Calculated properties

When In on Hf's site next to Lu on Hf's site in monoclinic HfO2 (P21/c) (charge -1, spin 1/2, about C1 symmetry, nucleus: Lu with 7 O at 2.15 to 2.30 Å, part of the defect, 2.23 Å from the atom with the most spin) is calculated with HSE06 (remark: this charge is never the stable one; the isotropic part lacks core polarization), the principal ¹⁷⁵Lu hyperfine value (smallest in size) is -31.0 MHz, the principal ¹⁷⁵Lu hyperfine value (middle in size) is -33.9 MHz and the principal ¹⁷⁵Lu hyperfine value (largest in size) is -36.1 MHz.
When a single Co adatom on Mo(110) with Pt in a quarter of its top layer is calculated with PBEsol (remark: not checked against measurements; functionals disagree on its spin; the added element's arrangement is assumed), the hopping diffusion barrier in the easiest direction is 0.816 eV and the barrier for exchange with a surface atom is 0.892 eV.
When an O atom (bonded to 3 In and 1 Zn; 3.50 Å from the defect) at an O vacancy holding one H (charge -1; as H on metal; the missing O was bonded to 3 In and 1 Zn; nearest metals In at 2.0 Å, In at 2.0 Å, Zn at 2.3 Å, In at 2.7 Å and Zn at 3.2 Å) in non-crystalline In–Ga–Zn oxide with [In]:[Ga]:[Zn] = 4:2:3 is calculated with HSE06 on r²SCAN geometries (remark: such values missed their lab check; a learned potential made the glass; it may ionize in a larger cell; metals trap two of the electrons, and in HSE06 such forms are almost never as stable as charge +1), the quadrupole coupling C_Q of ¹⁷O is 2.45 MHz.
When a Li–Zn defect pair (Li_{Al}–Zn_{Al}) in wurtzite aluminum nitride (charge 0, spin 3/2, about Cs symmetry, nucleus: N with 3 Al at 1.86 to 1.87 Å and 1 Li at 2.02 Å, 3.29 Å from the atom with the most spin) is calculated with r²SCAN on HSE06 geometries, the quadrupole coupling eQVzz/h of ¹⁴N is 0.90 MHz and the net spin on the atom (in its Voronoi cell) is 0.215 electrons.
When a Li–O defect pair (Li_{Ga}–O_{N}) in α-gallium nitride (charge +1, spin 1, about C1 symmetry, nucleus: Ga with 4 N at 1.93 to 1.95 Å, 1.95 Å from the atom with the most spin, the 3rd highest in isotropic coupling's size of 3 such) is calculated with HSE06 (remark: the isotropic part lacks core polarization), the isotropic ⁶⁹Ga hyperfine coupling a is -50.9 MHz and the axial ⁶⁹Ga hyperfine coupling b (A∥ = a + 2b) is 0.98 MHz.
When interstitial H near the Al2O3/InAs(001) interface, the InAs being In-terminated (2.1 Å into the InAs from interface 2, the lower cation-terminated (001) face of InAs against Al2O3, bonded to 1 As at charge +1, bonded to 1 In at charge -1) is calculated with r²SCAN (remark: one site in one model; one charge is only metastable; includes a wider rearrangement of the stack; not converged with the cell's size; a charge may be bound only by the small cell; the same calculation in HSE06 missed its lab check), the transition level above valence band of InAs (+1/0) is 0.88 eV and the transition level above valence band of InAs (0/-1) is 0.40 eV.
We ran HISS on H interstitial near the amorphous Y2O3/amorphous SiO2 interface (distance to interface 1 = 3.9 Å, in a-SiO2, CN(O) = 1 at q = +1, CN(Si) = 1 at q = -1) (remark: one site in one model; its depth differs with its charge; the same calculation in HSE06 missed its lab check) and found that its effective correlation energy U (charge 0) is -1.48 eV.
We ran r²SCAN+rVV10 on a surface W atom (bonded to O and 10 W, and to N of the adsorbate; 1.0 Å below the adsorbate-free surface's top heavy atom; one of 2 alike) beside the adsorbed product of the step Ti(NMe2)4 → Ti(NMe2)3* + NMe2* on W(110)-(2×1) with 0.5 ML of O in threefold hollow sites (coverage = 0.88/nm2) (remark: the product may have lower forms) and found that its bond length W-O is 2.19 Å, its shortest bond length W-W is 2.61 Å, its longest bond length W-W is 3.35 Å and its bond length W-N (to the adsorbate) is 2.34 Å.
When a Cl atom (in Cl2HSi; bonded to Si) of reacted SiHCl3 (split into Cl2HSi (on Cu) and Cl (on Cu)) on adsorbate-free Cu(100) (coverage = 0.99/nm2) is calculated with r²SCAN ΔSCF on r²SCAN+rVV10 geometries (remark: not checked against measurements; other products may be lower), the core-level Cl 2p3/2 binding-energy shift (relative to Cl bonded to Si in gaseous SiHCl3, after adding the adsorbate-free surface's work function) is -2.99 eV, the initial-state part of the Cl 2p3/2 shift (relative to Cl bonded to Si in gaseous SiHCl3, after adding the adsorbate-free surface's work function) is -0.47 eV and the final-state (screening) part of the Cl 2p3/2 shift (relative to Cl bonded to Si in gaseous SiHCl3, after adding the adsorbate-free surface's work function) is -2.52 eV.
We ran LAK with a full core hole on r²SCAN geometries on an O atom (neighbours Ga at 1.86 Å (which has 4 O), Ga at 1.86 Å (4 O), Ga at 1.88 Å (4 O)) in a-InGaZnO4 at a low density of 5.24 g/cm³ (quenched structure 7, no defects, broadening of 1 eV, energy axis shifted so the ZnO peak matches experiment) (remark: such values missed their lab check; a learned potential made the glass) and found that its onset of the O K-edge absorption (where the cross-section reaches 0.25 Mb) is 533.09 eV, its centroid of the O K-edge absorption (over 528 to 548 eV) is 539.01 eV and its peak energy of the O K-edge absorption (the only peak) is 535.8 eV.
When the solute Si on the (111) surface of Co (Fm-3m) (unreconstructed, with the B step (close-packed, with a triangular microfacet), on the vicinal (332) surface with terraces 11.3 Å wide, one Si per 7.3 Å of step, with Si as an adatom on the terrace, in an fcc hollow) is calculated with PBEsol (remark: not checked against measurements; on a coarse k-mesh), the energy above its best site as an adatom on the terrace is 0.04 eV.
We ran r²SCAN on zirconium nitride (No. 225) (constant hydrostatic P = 8 GPa, tension ∥ [111], other σij relaxed, σ and ε referenced to the state under P alone) and found that its strain enthalpy (at 1% tensile strain) is 1.2 meV/atom, its strain enthalpy (at 2.5% tensile strain) is 7.7 meV/atom, its strain enthalpy (at 5% tensile strain) is 30.6 meV/atom, its strain enthalpy (at 7.5% tensile strain) is 68.3 meV/atom, its strain enthalpy (at 10% tensile strain) is 120.7 meV/atom and its strain enthalpy (at 12.5% tensile strain) is 187.0 meV/atom.
We ran HSE06 on r²SCAN geometries on an In atom (bonded to 6 O at 2.13 to 2.28 Å) (the higher in coupling of 2 such) in a-In-Zn-O (cation ratio In:Zn = 5:1) (sample 5, generated by quenching, no defect introduced) (remark: such values missed their lab check, which had only other elements; a learned potential made the glass) and found that its quadrupole coupling C_Q of ¹¹⁵In is 220 MHz.
When the Cl interstitial (Cl_{i}) in MgZnSe2 (No. 115) (ordered alloy) is calculated with r²SCAN+rVV10, the distance from the Cl atom to its nearest neighbour, Zn (charge 0) is 2.42 Å.
When an adsorbed Fe monomer on TiN(111) with a full NH overlayer that continues the N sublattice is calculated with rev-vdW-DF2 (remark: the same calculation in r2SCAN+rVV10 missed its lab check on metal adatoms; an idealized termination), the adsorption energy from the free atom (negative if bound) is -3.270 eV.
When polar orthorhombic (Pca21) ZrO2 with Zn on 3.12% of the cation sites and compensating vacancies on 1.56% of the O sites ((111) film, +2% biaxial strain, one Zr31ZnO63 SQS, lowest-barrier unconstrained switching path found, 32 f.u.) is calculated with r²SCAN+rVV10, the volume per cation site (at the transition state) is 34.37 Å³ and the calculated band gap (at the transition state) is 4.3 eV.
We ran r²SCAN on interstitial H in the SiO2/Ge(001) interface region (4.2 Å from interface 2 into the Ge, q = +1: bonded to 2 Ge, q = -1: bonded to 1 Ge) (remark: one site in one model; its depth differs with its charge; the same calculation in HSE06 missed its lab check) and found that its transition level above valence band of Ge (+1/0) is 0.17 eV and its transition level above valence band of Ge (0/-1) is 0.18 eV.
We ran LAK on r²SCAN geometries on an O atom (bonded to 1 In, 2 Ga and 1 Zn; to 1 In, 1 Ga and 1 Zn without the defect; 3.19 Å from the defect) at an O vacancy with one H 2.9 Å away (charge -1; as H on metal; the missing O was bonded to 2 Ga and 1 Zn; the metals nearest to the vacant site are In at 2.1 Å, In at 2.1 Å, Zn at 2.2 Å, Zn at 3.3 Å and Ga at 3.4 Å) in non-crystalline In–Ga–Zn oxide with [In]:[Ga]:[Zn] = 2:1:2 (remark: such values missed their lab check; a learned potential made the glass; it may ionize in a larger cell; metals trap two of the electrons, and in HSE06 such forms are almost never as stable as charge +1; includes a lasting rearrangement of the glass) and found that its quadrupole coupling C_Q of ¹⁷O is 4.70 MHz.
When a free-standing (101) film of 6 cation layers cut from tetragonal (P42/nmc) ZrO2 (indexed on a 3.6 × 3.6 × 5.2 Å cell, bare, doped with 2 Ga for Zr and 1 O vacancy per 45 Å² cell, dopants in the middle layers) is calculated with r²SCAN+rVV10 (remark: not checked against measurements; the doped film is only metastable; the k-mesh can miss a band edge), the ionisation energy (face with the higher vacuum level) is 7.16 eV, the ionisation energy (face with the lower vacuum level) is 7.08 eV, the electron affinity (face with the higher vacuum level) is 3.28 eV, the electron affinity (face with the lower vacuum level) is 3.21 eV and the calculated band gap (counting any surface states) is 3.9 eV.
We ran RPBE//rev-vdW-DF2 on the reaction CH3C(O)2CHC(O)O* → CH3C(O)2CHCO* + O* on Rh(100) (remark: not checked against measurements) and found that its reaction energy (each species adsorbed separately) is -0.05 eV.
We ran PBEsol on Ag/Ru(0001) (single adatom, 1.5% biaxial compression) (remark: not checked against measurements) and found that its hopping diffusion barrier in the easiest direction is 0.069 eV.
We ran r²SCAN on a Ga atom (bonded to 4 O; 2.94 Å from the defect) at interstitial H (charge +1; as a hydroxyl; nearest metals Zn at 2.3 Å, In at 2.6 Å, Ga at 2.8 Å, Zn at 2.9 Å and Ga at 2.9 Å) in non-crystalline In–Ga–Zn oxide with [In]:[Ga]:[Zn] = 1:3:2 (remark: such values missed their lab check; a learned potential made the glass; includes a lasting rearrangement of the glass; the sign means little, as η is near 1) and found that its quadrupole coupling C_Q of ⁷¹Ga is 11.1 MHz and its field-gradient asymmetry η is 0.96.
We ran r²SCAN on an O atom (bonded to 1 In, 1 Ga and 1 Zn at 1.83 to 2.09 Å) in non-crystalline In–Ga–Zn oxide with [In]:[Ga]:[Zn] = 1:4:1 (sample 5, generated by quenching, no defect introduced) (remark: such values missed their lab check; a learned potential made the glass) and found that its quadrupole coupling C_Q of ¹⁷O is 5.19 MHz and its field-gradient asymmetry η is 0.28.
We ran optB88-vdW on rescaled r²SCAN+rVV10 geometries on brittle cleavage parallel to the (10-10) crystallographic plane of hafnium disulfide (No. 164) (1T polytype, cleaved between atomic planes 1.05 Å apart, S-terminated on both sides) (remark: not checked against measurements; may depend on the slab's thickness) and found that its relaxed work of separation (both faces together, in the 1×1 cell) is 1.628 J/m².